| Formula | Space group | Functional | Remark | Mixing enthalpy with respect to F-43m ZnS and F-43m ZnSe [meV/atom] |
|---|---|---|---|---|
| Zn4SeS3 | P-43m | rSCAN | - | 8.059 |
| ordered ZnSe0.5S0.5 | P-4m2, #115 | WC | doubtful: it includes the strain energy of another functional's geometry | 9.815 |